Calculated properties

At the hybrid DFT (HSE06) level, Ca8Bi5S in I-4 shows a DOS within ~0.4 eV of EF of 0.358 states/eV per atom.
In the lab, undoped AlAs (F-43m) shows a band gap of 2.16 eV (298 K). At the SOGGA11 level, a rhenium-on-aluminum substitution (Re_Al) in cubic aluminium arsenide (1-in-27 replacement) shows a calculated largest eigenvalue gap in the neighborhood of the Fermi level of 0.446 eV and a calculated electronic gap between occupied and empty levels of 0.000 eV.
At the DFT (r2SCAN) level, a (10-11)-oriented NiCu2Sn4 surface in #166 (10.8-Å-thick slab) shows a surface energy σ of 0.73 J/m2.
At the DFT (r2SCAN) level, As substituting for S (next to 3 Re) in TaRe3S4Te4 in R3m (1 in 16) shows a length of lattice vector a of 7.095 angstrom, a cell length c of 18.49 angstrom, an avg. dopant–NN distance (3 neighbors) of 2.481 angstrom and a volume change per atom of 0.217 %.
At the r2SCAN+rVV10+SOC level, the (110) surface of Mg3Pb4Se7 in C2/m (8.0 Å film) (remark: doubtful: it includes the strain energy of another functional's geometry) shows a surface energy σ of 0.45 J/m2.
According to HSE12s, a (11-20)-oriented CdAlSbSe surface in #160 (6.5-Å-thick slab) has a calculated smallest direct gap of 1.528 eV.
At the hybrid DFT (HSE06) level, a (100)-oriented AlB2PAs2 surface in #44 (8.8-Å-thick slab) shows a calculated bandgap energy of 1.33 eV.
According to hybrid DFT (HSE06), SrCa5Zn4 in #123 has a DOS within ~0.2 eV of EF of 0.692 states/eV per atom.
According to DFT-PBEsol, a (100)-oriented In5As2Sb3 surface in #12 (11.9-Å-thick slab) has a work function Φ of 4.34 eV.
At the hybrid DFT (HSE06) level, a neutral Ge vacancy in Sn2GeSi9 in Pmm2 (48-atom cell) shows a calculated electronic gap between occupied and empty levels of 0.000 eV.
At the DFT-PBEsol level, a (110)-oriented MoRu2 surface in #12 (7.8-Å-thick slab) shows a surface energy σ of 3.36 J/m2.
At the DFT-PBEsol level, a (11-20) film of Mg4PtPdGe2 (about 9 Å thick) shows a DOS within ~0.2 eV of EF of 0.229 states/eV per atom.